First-principles data

At the DFT-LDA level, the (100) face of TiNiAl2 (space group #139) (t_film = 4.3 Å) (remark: doubtful: it includes the strain energy of another functional's geometry) shows a surface energy of 1.70 J m⁻².